melt-quenched amorphous La0.27Te0.73O1.865 by r2SCAN+rVV10 (remark: a learned potential made the glass) => electronic dielectric constant 4.17, static dielectric constant 20.9
melt-quenched amorphous Si0.8Al0.2O1.9 by r2SCAN+rVV10 (remark: a learned potential made the glass) => electronic dielectric constant 2.23, static dielectric constant 4.37
melt-quenched amorphous Si0.57Sr0.22Zr0.15Al0.06O1.75 by r2SCAN+rVV10 (remark: a learned potential made the glass) => electronic dielectric constant 2.74, static dielectric constant 8.24
amorphous Si65Al23Ba12 oxynitride with 19% N by r2SCAN+rVV10 (remark: a learned potential made the glass) => electronic dielectric constant 2.74, static dielectric constant 7.62
melt-quenched amorphous Al0.72Sr0.28O1.36 by r2SCAN+rVV10 (remark: a learned potential made the glass) => electronic dielectric constant 2.82, static dielectric constant 9.86
melt-quenched amorphous Hf0.56La0.37Si0.07O1.815 by r2SCAN+rVV10 (remark: a learned potential made the glass) => electronic dielectric constant 4.11, static dielectric constant 21.7
melt-quenched amorphous Sn0.44Si0.29Zn0.15In0.12O1.79 by r2SCAN+rVV10 (remark: a learned potential made the glass) => electronic dielectric constant 3.63, static dielectric constant 12.2
melt-quenched amorphous Al0.45La0.32Hf0.23O1.615 by r2SCAN+rVV10 (remark: a learned potential made the glass) => electronic dielectric constant 3.57, static dielectric constant 15.7
melt-quenched amorphous Ge7Sb10Se83 by r2SCAN+rVV10 (remark: a learned potential made the glass) => electronic dielectric constant 8.16, static dielectric constant 13.0
amorphous B63H30N7 at 1.746 g/cm³ by r2SCAN+rVV10 (remark: a learned potential made the glass) => electronic dielectric constant 5.98, static dielectric constant 7.57
melt-quenched amorphous Si0.71P0.18Li0.11O1.925 by r2SCAN+rVV10 (remark: a learned potential made the glass) => electronic dielectric constant 2.17, static dielectric constant 4.30
melt-quenched amorphous In0.59Zn0.41O1.295 by r2SCAN+rVV10 (remark: a learned potential made the glass) => electronic dielectric constant 4.54, static dielectric constant 15.7